the reaction PF2* → PF* + F* on Ru(0001) by rev-vdW-DF2 (remark: this method missed its lab check) → Ea from the adsorbed reactant 0.62 eV
Cl–H bond scission in adsorbed HCl on Mo(321) with a Cl precoverage of 9.0 × 10^14 cm⁻², slab area 1.11 × 10⁻¹⁴ cm² per cell by RPBE//rev-vdW-DF2 (remark: the layer rearranges into a higher form than its reference, and a lower one may exist; the saddle is mainly another motion than the bond's breaking) → Ea from the adsorbed reactant 1.06 eV, Ea of the reverse step, with the products adsorbed apart as the reference 1.68 eV, ETS relative to the gas-phase reactant 1.12 eV